DFT results

Hf5Ir3 (P6122) was studied in r²SCAN, where its nearest neighbours (Hf–Ir) equals 2.68 Å.